Crystal & Space group & Case & Theory & Result \\
\hline
FeMoPBi & P3m1, #156 & +1.12% shear deformation between [0001] and [1-100] & MACE-MPA-0 (machine-learned potential) & E(ε) − E(0) 0.218 meV atom⁻¹; shear stress component 0.375 GPa \\
GeSi7 & Pmm2, #25 & +4.5% shear deformation between [100] and [010] & PET-OMAD-S (machine-learned potential) & E(ε) − E(0) 4.606 meV atom⁻¹; shear stress component 1.602 GPa \\
WTiMoS6 & - & sheet, +1% uniaxial strain in its plane, at right angles to a shortest lattice vector & GGA-PBE & E(ε) − E(0) 0.964 meV atom⁻¹; 2D uniaxial stress σ (positive in tension) 1.074 N/m \\
tantalum nitride & I4_1md, #109 & (110) biaxial strain, ε∥ = -1.5%, ε⊥ = 0 & r²SCAN & E(ε) − E(0) 13.93 meV atom⁻¹; direction-averaged in-plane stress σip (positive for tension) -14.34 GPa \\